First-principles data

Crystal; Symmetry; Theory; Result
TlCuTiTe₃; P2₁/m, No. 11; r2SCAN; "shear modulus of elasticity 15 GPa; Young's modulus 39 GPa"
Pt₂Si (112) (I4/mmm) on CdO (100) (Fm3̄m); -; r2SCAN+rVV10; "shortest nearest-neighbor distance across the interface 1.71 Å; interfacial dipole shift 1.44 eV"